According to r2SCAN ΔSCF, an O atom (of a hydroxyl; neighbours In at 2.17 Å (which has 5 O), In at 2.32 Å (6 O), In at 2.34 Å (6 O); H at 0.974 Å; 0.97 Å from the defect) at interstitial H (charge +1; as a hydroxyl; nearest metals Zn at 2.4 Å, In at 2.4 Å, In at 2.7 Å, In at 2.8 Å and In at 3.0 Å) in amorphous In-Ga-Zn oxide (In:Ga:Zn = 4:2:3) (remark: a learned potential made the glass; without the cell's charged background, about 0.2 eV higher per unit of positive charge) has a ΔBE(O 1s) relative to the O mean in the defect-free film of 1.14 eV.

According to transition-state theory with Eckart tunneling on PW6B95-D3(BJ)//ωB97X-D3(BJ), the protonolysis reaction TaF5(g) + HCl(g) → TaClF4(g) + HF(g) (remark: the same calculation in ωB97M-V missed its lab check on rates) has a base-10 logarithm of the limiting high-pressure rate constant k∞ in cm³ molecule⁻¹ s⁻¹ at 100 °C of -16.5, a base-10 logarithm of the limiting high-pressure rate constant k∞ in cm³ molecule⁻¹ s⁻¹ at 200 °C of -15.7, a base-10 logarithm of the limiting high-pressure rate constant k∞ in cm³ molecule⁻¹ s⁻¹ at 300 °C of -15.2 and a base-10 logarithm of the limiting high-pressure rate constant k∞ in cm³ molecule⁻¹ s⁻¹ at 400 °C of -14.8.

At the r2SCAN+rVV10 level, interstitial H near the interface of amorphous HfO2 on monolayer MoS2 (5.9 Å into the amorphous HfO2 from interface 2, bonded to 1 O at charge +1, bonded to 2 Hf at charge -1, Fermi level at the VBM of monolayer MoS2, against H2 molecules) (remark: one site in one model; not converged with the cell's size; not checked against measurements) shows a formation energy of the defect with charge q = +1 of -2.25 eV.

At the r2SCAN+rVV10 level, the etch step (*Si)Si(OH)3 + H2O2(g) → *Si(OH) + Si(OH)4(g) (H2O2 breaking the last Si-Si back bond; once the site has reacted with 2 H2O) on H-terminated Si(100)-(2×1), one H per dimer atom (1.18 nm² surface cell) shows a Si-O distance at the transition state (a bond that the reaction forms, shorter of two) of 2.86 Å, a Si-O distance at the transition state (a bond that the reaction forms, longer of two) of 2.97 Å, an O···O separation in the transition state, a bond that is broken of 1.59 Å, a Si···Si separation in the transition state, a bond that is broken of 2.51 Å and an ω_imag at the TS, lower bound on its absolute value of 291 cm-1.

At the TASK level, near-interface oxygen vacancy in a-SiO2/a-InGaZnO4 (at a depth of 2.2 Å in amorphous InGaZnO4 from interface 2, with 1 Ga and 2 Zn nearest neighbors) (remark: one site in one model; a metastable level in HSE06; the same calculation in HSE06 missed its lab check) shows a thermodynamic charge-state transition energy (+1/0) measured from the valence band top of amorphous InGaZnO4 of 1.37 eV.

At the optB88-vdW//rev-vdW-DF2 level, CH3CO(a) → CH3(a) + CO(a) on the iridium (211) surface (remark: not checked against measurements) shows a reaction energy at infinite separation of the adsorbed species of -0.74 eV.

At the transition-state theory on r2SCAN+rVV10 level, tricarbonyl(trimethylenemethane)ruthenium adsorbed on a full inhibitor layer of 3-hexyne (bound by hexyne + H* → C6H11*; 2.8 per nm²), less one molecule per cell, on OH-covered Cu2O(100) (5.6 bridging OH per nm²), a model for native Cu oxide (1.43 nm² supercell) (remark: not checked against measurements; with estimated vibrations) shows an Arrhenius E_des for intact molecular desorption at 250 °C of 0.72 eV, a log10 of the pre-exponential factor for molecular desorption in s⁻¹ at 250 °C of 17.6, a common logarithm of k_des in s⁻¹ for the molecularly adsorbed species leaving intact at 150 °C of 9.0, a common logarithm of k_des in s⁻¹ for the molecularly adsorbed species leaving intact at 250 °C of 10.6 and a common logarithm of k_des in s⁻¹ for the molecularly adsorbed species leaving intact at 350 °C of 11.7.

At the r2SCAN+rVV10 level, the ligand transfer F* + SiCl4 → Cl* + SiFCl3, which hands Cl to a top Hf atom (originally bonded to 5 F and 3 O) on F-covered monoclinic HfO2(-111), 18.3 F atoms/nm² (1.31 nm² surface cell) (remark: the starting site has a lower form; the surface is metastable, as it has a lower form) shows a ZPE correction to Ea (from the adsorbed state) of 0.01 eV, a change in zero-point energy from the separated reactants to the transition state of 0.02 eV and a change in zero-point energy on adsorption, before reaction of 0.01 eV.

According to HSE06 at r2SCAN's lattice, N on O's site next to a vacancy of O in InGaZnO4 [P2/m] (Ga and Zn ordered in rows, charge +1, Cs symmetry, local vibrational mode: the only one) (remark: its lab check passed, but had no case like this) has a mode frequency (harmonic) of 812 cm-1.

According to r2SCAN+rVV10 on rescaled rev-vdW-DF2 geometries, near-surface N diffusion into the Si-terminated TaSi2(10-12) slab (nitrogen coverage 1.0 nm⁻², from the most favorable site on the surface to the most favorable one at most 2.15 Å beneath it) (remark: not checked against measurements) has an overall classical barrier height (ZPE excluded) of 2.36 eV.

According to ωB97M-V//ωB97X-D3(BJ), gaseous Rh(C2H4)Cp has a spin-splitting energy E(S = 1) − E(S = 0) of 27.5 kJ/mol.

At the GGA-PBEsol level, the band of the rock of NH2 bonded to Si (mixed with the Si-N stretch of NH2 bonded to Si; motion of the slab's own bonds; the higher in wavenumber of 2 such; 6 modes per cell) at the reacting site after the step N-MoF5* + NH3 → N-MoF4(NH2)* + HF (earlier: MoF6 binds at N-H and loses F as HF; one surface proton had also moved) on (0001)-oriented β-Si3N4 with 6.0 NH2 and 6.0 NH surface species per nm² (cell area 1.5 nm²) (remark: such values missed their lab check in r2SCAN+rVV10; the product may have lower forms; less sure, as it couples to atoms that were held) shows an ω_harm (intensity-weighted mean) of 857 cm-1.

At the harmonic transition-state theory on rev-vdW-DF2 level, the reaction Al(CH2CHCH2)(N(CH3)2)* → Al(N(CH3)2)* + CH2CHCH2* on Al/Ni-terminated NiAl(110) (remark: this method missed its lab check on barriers) shows a log10 of the rate constant of the forward reaction in s⁻¹ at 200 °C of 3.8, a log10 of the rate constant of the forward reaction in s⁻¹ at 300 °C of 5.5, a log10 of the rate constant of the forward reaction in s⁻¹ at 400 °C of 6.6 and a log10 of the backward rate constant in site⁻¹ s⁻¹ at 300 °C and unit coverages of 9.5.

At the HSE level, an O vacancy near the interface of amorphous Al2O3 on amorphous In3GaZn2O8 (3.2 Å into the amorphous Al2O3 from interface 1, at a site bonded to 3 Al) (remark: one site in one model; one charge is only metastable; not converged with the cell's size; a lower structure may be missing; this method missed its lab check) shows a thermodynamic charge-state transition energy (+2/0) measured from the valence band top of amorphous Al2O3 of 3.54 eV and a thermodynamic transition level (+2/0), energy below the conduction band minimum of amorphous Al2O3 of 1.89 eV.

At the harmonic transition-state theory on rev-vdW-DF2 level, the reaction Ti(CH2)* → Ti* + CH2* on Si-terminated TiSi(210) (axes b < c < a) (remark: this method missed its lab check on barriers) shows a log10 of the rate constant of the forward reaction in s⁻¹ at 200 °C of 7.2, a log10 of the rate constant of the forward reaction in s⁻¹ at 300 °C of 8.4, a log10 of the rate constant of the forward reaction in s⁻¹ at 400 °C of 9.1 and a log10 of the backward rate constant in site⁻¹ s⁻¹ at 300 °C and unit coverages of 11.3.

At the r2SCAN + one-dimensional multiphonon theory with HSE06 coupling level, Al-site Y neighboring a missing Al atom in w-aluminum nitride (net spin moment: 1 μB for charge -2, 0 μB for charge -3, metastable defect configuration for charge -2) (remark: the carrier changes its orbital on the way; from an extrapolated curve; other routes probably dominate; such values missed their lab check badly, and real capture can be far faster) shows a hole capture cross section by direct multiphonon emission at room temperature for the defect in charge state -3 of 7.8e-21 cm².

According to ωB97X-D3(BJ), gaseous Co(CO)2(NO)(CNMe) (name: dicarbonyl(methyl isocyanide)(nitrosyl)cobalt) has a charge on the Co atom from Hirshfeld population analysis (HPA) of -0.01 e, a Hirshfeld charge on each CO ligand of 0.00 e, a Hirshfeld charge on the nitrosyl ligand of -0.16 e and a Hirshfeld charge on the methyl isocyanide ligand of 0.18 e.

According to optB88-vdW//rev-vdW-DF2, *(CH3)3CN + *O → *CH3C(CH2)(CH3)N + *OH on Mo(321) (remark: the same calculation in rev-vdW-DF2 missed its lab check) has an ETS − EIS, with the reactants adsorbed separately as the initial state of 1.44 eV.

At the PBE0-D3(BJ) level, the gas-phase reaction [SrBr2]2 → 2 SrBr2 (remark: not checked against measurements) shows a 298 K dissociation enthalpy of 221.0 kJ/mol and a reaction entropy change at 298 K, 1 bar of 181 J/(mol K).

At the a collision-limit estimate on r2SCAN-D4//PBE0-D3(BJ) level, the gas-phase reaction BH2I → BH2 + I (remark: not checked against measurements) shows an upper-bound log10 k(p→∞) at 200 °C, with k in s⁻¹ of -22.3, an upper-bound log10 k(p→∞) at 300 °C, with k in s⁻¹ of -15.6 and an upper-bound log10 k(p→∞) at 400 °C, with k in s⁻¹ of -10.8.

According to ωB97M-V/SMD//B3LYP-D4, the aqueous oxidation of the Ge-Si bond of GeH2-Si on an edge of a ten-atom cage cut from silicon and capped with H, as on a (100) face, with Si elsewhere (a cluster model of SiGe) by HO2⁻ (explicit solvation by 3 extra waters, 1 molar etchant, oxidation in more than one elementary step) (remark: this method missed its lab check) has a Gibbs free energy of the reactant complex relative to the separated reactants at 25 °C of 26.2 kJ/mol, a G(TS1) − G(separated reactants) for Si–O formation at 25 °C of 35.5 kJ/mol, a G(intermediate) − G(separated reactants) with the bond still intact at 25 °C of 9.4 kJ/mol, a Gibbs energy of the second transition state relative to the separated reactants (Ge-O forms, Ge-Si breaks and O-O breaks, 25 °C) of 56.4 kJ/mol and a G_rel of the product complex (25 °C, reference: infinitely separated reactants) of -385.1 kJ/mol.

At the HSE06-D3(BJ)//r2SCAN+rVV10 level, the reaction Al* + CO(g) → Al(CO)* at the added Al atom (originally bonded to 5 F) on (01-12) face of α-AlF3 after addition of one AlF3 formula unit (1.92 nm² surface cell) (remark: not checked against measurements; a state may be metastable) shows a reaction energy for uptake of the ligand of 0.07 eV.

According to transition-state theory on r2SCAN+rVV10, RuO4 adsorbed on a full inhibitor layer of acetic acid (bound by AcOH → C2H3O2* + ½ H2; 6.7 per nm²) on clean Cu(111) (1.48 nm² supercell) (remark: not checked against measurements; the adsorbed precursor is ionized, so this holds only at about one per cell; with estimated vibrations) has an Arrhenius E_des for intact molecular desorption at 250 °C of 0.79 eV, a log10 of the pre-exponential factor for molecular desorption in s⁻¹ at 250 °C of 15.4, a common logarithm of k_des in s⁻¹ for the molecularly adsorbed species leaving intact at 150 °C of 5.9, a common logarithm of k_des in s⁻¹ for the molecularly adsorbed species leaving intact at 250 °C of 7.8 and a common logarithm of k_des in s⁻¹ for the molecularly adsorbed species leaving intact at 350 °C of 9.0.

At the rev-vdW-DF2 level, the SiF adlayer on the Si-terminated C54 TiSi2(111) surface (surface cell area 1.36 nm²) (remark: the surface itself rearranges; lies above a mixture of thinner and denser layers in rev-vdW-DF2) shows a φ (coverage 2.9 nm⁻²) of 5.39 eV, a mean Bader charge per adsorbate at 2.9 per nm² of -0.20 e, a φ (coverage 10.3 nm⁻²) of 6.54 eV and a mean Bader charge per adsorbate at 10.3 per nm² of -0.10 e.